{"formula": "CdHg₂ZnTe₂S₂", "sg": "Cm, No. 8", "xc": "rMS-RPBEl", "remark": "doubtful: it includes the strain energy of another functional's geometry", "mixing enthalpy with respect to Cm CdHg₂ZnTe₄ and Cm CdHg₂ZnS₄ [meV atom⁻¹]": 52.32}